Computed values

formula  case  functional  WBI of the In–N bond to the leaving group  Wiberg index of the developing In···O bond
first transition state in the aqueous cleavage of the In-N bond of In(OH)2(H2O)-NHIn(OH)2(H2O) (a cluster model of InN) by H2O2 (keeping its O-O bond)  3 further explicit waters, etchant at 1 mol/L, a path on which the metal first binds the new group; at this point: In-O forms and H transfer  ωB97M-V/SMD//B3LYP-D4  0.45  0.24